Simulation summary

crystal & symmetry & system & method & work function Φ [eV] \\
\hline
Sn₄BiTe₅(110) & I4/m & 14.1 Å thick film & BEEF-vdW & 3.94 \\
Zr4Se3Te5 & Pm & sheet, 2 layers & r²SCAN+D3(BJ) & 5.00 \\
SrMgAg2In2 & P-3m1 & (11-20) surface, 9.4 Å film & HSE & 3.69 \\
Hf₂IrSi₂ & - & (100) film, ≈8-Å-thick layer with the outermost Ir substituted by Ru, indices in the ordered crystal's lattice basis & GGA-PBEsol & 4.38 \\